Calculated properties

PET-OMat-S (machine-learned potential) run on ScVC2 (space group R-3m), (11-20) surface, 4.6 Å film finished: surface energy = 2.63 J/m2
r2SCAN run on Cu3Se2 (space group Cmm2, no. 35), Se-site I (8-fold site), sublattice concentration 1/12 finished: density of states within about 0.4 eV of the Fermi level = 0.447 states/eV per atom
PBEsol run on SnGe2C3 (space group Cc), N substituting for C (site 2 of 3), 1 in 18 finished: lattice constant a = 5.764 Å, lattice constant b = 10.04 Å, lattice constant c = 5.746 Å, mean distance from the doped site to its 4 nearest neighbours = 2.086 Å, change in volume per atom = -0.165 %
r2SCAN run on ordered In0.5Ga0.25Al0.25Sb0.5As0.5 (space group Pmm2, no. 25) (remark: doubtful: it includes the strain energy of another functional's geometry) finished: formation energy = -0.32 eV/atom
PBE run on α-ScHO2 (space group Pnma, no. 62), (010)-oriented surface, t_film = 8.1 Å finished: calculated band gap = 3.82 eV
r2SCAN run on ScBaGeH (space group P-6m2, no. 187), Ba-site Cs, sublattice concentration 1/8 finished: substitution energy = 2.23 eV
MACE-MPA-0 (machine-learned potential) run on IrNi3Ge2Si2 (space group Pm) finished: bulk modulus = 153 GPa
PBEsol run on omega-phase titanium, (10-10)-oriented surface, t_film = 14.5 Å (remark: doubtful: it includes the strain energy of another functional's geometry) finished: surface energy = 2.56 J/m2; vs measured: Ti (phase not stated): mean surface energy = 1.69 J/m² (at melting point)